rSCAN gives AsBa8Bi2P (No. 38) a near-Fermi-level density of states (DOS, window half-width ≈ 0.4 eV) of 0.535 states/eV per atom.
MS2 predicts that C5Ge2Si5 (No. 8) (at 12 GPa) (remark: doubtful: the cells may differ in a second way, such as a distortion that only some of them made, so their differences needn't come from the stated change) has a near-Fermi-level density of states (DOS, window half-width ≈ 0.4 eV) of 0.239 states/eV per atom.
PBE predicts that C6Ta5Ti (No. 164) has a near-Fermi-level density of states (DOS, window half-width ≈ 0.4 eV) of 0.308 states/eV per atom.
PBE gives CoSiW (No. 38) (-1.6% strain applied along the [010] axis) a near-Fermi-level density of states (DOS, window half-width ≈ 0.4 eV) of 0.593 states/eV per atom, an E_strain of 3.864 meV per atom and a uniaxial stress σ (positive in tension) of -6.320 GPa.
PBE gives SnSi2 (C2/m) (+1% uniaxial strain along [001]) a near-Fermi-level density of states (DOS, window half-width ≈ 0.4 eV) of 0.158 states/eV per atom, an E_strain of 0.629 meV per atom and a uniaxial stress σ (positive in tension) of 0.830 GPa.
r2SCAN+SOC predicts that HfN6Nb2Ti3 (No. 156) has a near-Fermi-level density of states (DOS, window half-width ≈ 0.4 eV) of 0.409 states/eV per atom.
PBEsol predicts that Co4NiSi10 (I4/mmm) (-2% biaxial strain in the (110) plane) (remark: doubtful: the differences between the cells may be largely numerical noise or rounding) has a near-Fermi-level density of states (DOS, window half-width ≈ 0.4 eV) of 0.274 states/eV per atom.
rev-vdW-DF2 predicts that NiO (No. 129) has a near-Fermi-level density of states (DOS, window half-width ≈ 0.4 eV) of 0.864 states/eV per atom.
PBE gives C5Nb3W3 (No. 8) (biaxial ε_∥ = +0.8%, (001) plane) a near-Fermi-level density of states (DOS, window half-width ≈ 0.4 eV) of 0.412 states/eV per atom, an E_strain of 1.770 meV per atom and a mean in-plane normal stress in the tension-positive convention of 3.473 GPa.
PBEsol predicts that Cu5Zn2O7 (C2/m) has a near-Fermi-level density of states (DOS, window half-width ≈ 0.4 eV) of 0.630 states/eV per atom, a spin polarisation of the electronic states near the Fermi level of -1.16 % and a maximum site-projected spin moment of 0.180 μB.
r2SCAN+rVV10 gives LiAg3O2 (Pn-3m) (on the lattice of Na3LiO2) a near-Fermi-level density of states (DOS, window half-width ≈ 0.4 eV) of 0.471 states/eV per atom.
WC gives NbTi3O8 (P2/m) (remark: doubtful) a near-Fermi-level density of states (DOS, window half-width ≈ 0.4 eV) of 0.336 states/eV per atom.
PBE predicts that B2 MnZn (Pm-3m) has a near-Fermi-level density of states (DOS, window half-width ≈ 0.4 eV) of 0.608 states/eV per atom and a maximum site-projected spin moment of 3.371 μB. Experiment gives Mn0.50Zn0.50 (alloy, β1, CsCl type, Pm-3m) an ordered moment of 3.4 μB (for Mn, canted, total Mn moment, neutron diffraction).
PBE gives L10 MnPd (remark: doubtful: the run may have ended in a false, metastable or unconverged electronic or spin state) a near-Fermi-level density of states (DOS, window half-width ≈ 0.4 eV) of 0.477 states/eV per atom.
SCAN gives Ga (No. 166) a near-Fermi-level density of states (DOS, window half-width ≈ 0.4 eV) of 0.249 states/eV per atom.
r2SCAN predicts that IrNbO8Ru2 (No. 44) (at 2.5 GPa) has a near-Fermi-level density of states (DOS, window half-width ≈ 0.4 eV) of 0.457 states/eV per atom.
r2SCAN predicts that N8Nb3Ti4Zr (No. 160) (+1% strain applied along the [0001] axis) has a near-Fermi-level density of states (DOS, window half-width ≈ 0.4 eV) of 0.404 states/eV per atom, an E_strain of 1.168 meV per atom and a uniaxial stress σ (positive in tension) of 3.406 GPa.
r2SCAN+rVV10 predicts that VTaNbC3 (C2/m) (C2/m order with 67% unlike pairs) has a near-Fermi-level density of states (DOS, window half-width ≈ 0.4 eV) of 0.378 states/eV per atom.
PBE+U gives CuO8Rh4Zn (No. 216) a near-Fermi-level density of states (DOS, window half-width ≈ 0.4 eV) of 0.381 states/eV per atom.
PBEsol predicts that Ta3NbCo8 (R3m) (spins ferromagnetic) has a near-Fermi-level density of states (DOS, window half-width ≈ 0.4 eV) of 1.427 states/eV per atom, a spin polarisation of the electronic states near the Fermi level of -6.28 % and a maximum site-projected spin moment of 0.223 μB.
PBE+D3(BJ) gives orthorhombic Cu2GeSe3 (Imm2) a near-Fermi-level density of states (DOS, window half-width ≈ 0.4 eV) of 0.224 states/eV per atom.
LAK predicts that Mo3ReS5Se3 (No. 156) (biaxial ε_∥ = +0.8%, (0001) plane) has a near-Fermi-level density of states (DOS, window half-width ≈ 0.4 eV) of 0.144 states/eV per atom, a spin polarisation of the electronic states near the Fermi level of 69.02 % and a maximum site-projected spin moment of 1.049 μB.
PBE gives IrPt (No. 166) a near-Fermi-level density of states (DOS, window half-width ≈ 0.4 eV) of 1.254 states/eV per atom.
r2SCAN gives Co4GeSi3 (No. 4) (+3.6% strain applied along the [010] axis) a near-Fermi-level density of states (DOS, window half-width ≈ 0.4 eV) of 0.465 states/eV per atom, an E_strain of 10.15 meV per atom and a uniaxial stress σ (positive in tension) of 7.989 GPa.